We ran rVV10 on a nanosheet of niobium bromide Nb$_3$Br$_8$ (space group P$\bar{3}$m1, no. 164) (2 monolayers) and found that its mean density of states in a window of roughly ±0.2 eV centred on E$_F$ is 0.490 states/eV per atom.
We ran GGA-PBEsol on a (110) slab of intermetallic Sr$_3$Au$_2$Sn (space group P4/mmm, no. 123) (slab thickness = 5.4 Å) (remark: doubtful) and found that its mean density of states in a window of roughly ±0.2 eV centred on E$_F$ is 0.590 states/eV per atom.
We ran DFT-LDA on NbNiAl2 (space group I-4m2) and found that its mean density of states in a window of roughly ±0.2 eV centred on E$_F$ is 0.855 states/eV per atom and its avg. Fermi velocity v$_F$ is 2.923 10⁵ m/s.
When the (110) surface of Hf5Zn3 (space group P4/mmm) (9.0 Å film) is calculated with r²SCAN, the mean density of states in a window of roughly ±0.2 eV centred on E$_F$ is 0.924 states/eV per atom.
When the (100) surface of W4Mo (space group I4/m) (7.0 Å film) is calculated with r²SCAN, the mean density of states in a window of roughly ±0.2 eV centred on E$_F$ is 0.869 states/eV per atom.
When a slab cut parallel to the (100) plane of indium bismuth sulfide InBiS$_2$ (thickness t ≈ 12 Å (ordered-cell indices), Se substitution at the outermost S sites) is calculated with r²SCAN, the mean density of states in a window of roughly ±0.2 eV centred on E$_F$ is 0.100 states/eV per atom.
We ran GGA-PBEsol on intermetallic Mo$_3$Co$_3$Al$_2$ (space group R32, no. 155) and found that its mean density of states in a window of roughly ±0.2 eV centred on E$_F$ is 0.855 states/eV per atom, its arithmetic mean of the Voigt and Reuss shear moduli is 60.08 GPa, its VRH-averaged elastic modulus E is 165.0 GPa, its elastic constant C$_{11}$ is 298.8 GPa, its elastic constant C$_{12}$ is 198.0 GPa and its elastic constant C$_{13}$ is 156.4 GPa.
When intermetallic Au$_8$Ag (space group I4/mmm, no. 139) is calculated with GGA-PBEsol, the mean density of states in a window of roughly ±0.2 eV centred on E$_F$ is 0.285 states/eV per atom.